{"compound": "AgScLa2", "space_group": "P4mm", "method": "r²SCAN", "density of states within about 0.4 eV of the Fermi level [states/eV per atom]": 1.338}
{"compound": "Ni6LaGe4", "space_group": "P-6m2", "system": "In_Ge defect (9-fold site), site fraction 1/12", "method": "optB88-vdW", "density of states within about 0.4 eV of the Fermi level [states/eV per atom]": 0.597}